DFT results

Task: estimate the LDA result for P substituting for S (site 4 of 5) in Zr2Sn2S5Se3 (P3m1) (1 in 20) (remark: doubtful: it includes the strain energy of another functional's geometry).
Answer: substitutional energy 2.7 eV